| Compound | System | Theory | Remark | Result |
|---|---|---|---|---|
| pristine Si(001)(2×1) | band of the symmetric Si-Cl stretch of Cl bonded to Si (mixed with the motion of the slab's own bonds; Si-Si stretch of Si bonded to two Cl and two Si; one mode per cell) at the reacting site after the step SiCl2(g) → SiCl2* (at the two atoms of one dimer (bare Si and bare Si)), 2.4 nm² cell | PBEsol | not checked against measurements; the product may have lower forms; less sure, as it couples to atoms that were held; rough, from few k-points | infrared band strength per cell, summed over the two in-plane axes 0.4 km/mol |
| α-cristobalite SiO2(101) with 4.9 single silanols per nm² | band of the Si-O stretch of OH bonded to Si (mixed with the bend of OH bonded to Si; motion of the slab's own bonds; 5 modes per cell) at the reacting site before the step O-H* + Hf(OMe)4 → O-Hf(OMe)3* + MeOH, 1.6 nm² cell | r2SCAN+rVV10 | not checked against measurements | IR intensity per cell with the field normal to the surface 470 km/mol |
| β-Si3N4(0001) covered with NH2 (6.0 nm⁻²) and NH (6.0 nm⁻²) | band of the symmetric C-H stretch of CH3 bonded to O (3 modes per cell) at the reacting site after the step N-H* + Hf(OMe)4 → N-Hf(OMe)3* + MeOH, 1.5 nm² cell | PBEsol | not checked against measurements; the product may have lower forms; rough, from few k-points | infrared band strength per cell, summed over the two in-plane axes 410 km/mol |
| otherwise hydrogen-terminated Ge(110) surface | band of the antisymmetric Ge-H stretch of GeH3 bonded to Ge (2 modes per cell) at the reacting site before the step GeH3* → GeH* + H2(g) (at two bonded surface atoms (Ge-GeH3 and Ge-H)), 1.4 nm² cell | rev-vdW-DF2 | not checked against measurements | IR intensity per cell with the field normal to the surface 0.7 km/mol |
| AlN(0001) with 0.75 ML OH and 0.25 ML H2O on the top-layer Al atoms | band of the torsion of OH2 bonded to Al (mixed with the Al-O stretch of OH bonded to Al; bend of OH bonded to Al; one mode per cell), 1.0 nm² cell | rev-vdW-DF2 | not checked against measurements; the slab has an unscreened polarization field | IR intensity per cell with the field normal to the surface 30 km/mol |
| hydroxylated α-Al2O3(0001), with 15.3 bridging OH per nm² | band of the C-C stretch of CH bonded to two C and Hf (mixed with the C-C stretch of CH bonded to two C; bend of CH bonded to two C and Hf; the 3rd highest in wavenumber of 4 such; one mode per cell) at the reacting site after the step O-H* + Hf(MeCp)2Me(OMe) → O-Hf(MeCp)2(OMe)* + CH4, 1.4 nm² cell | PBEsol | not checked against measurements; the product may have lower forms | IR intensity per cell with the field normal to the surface 1.5 km/mol |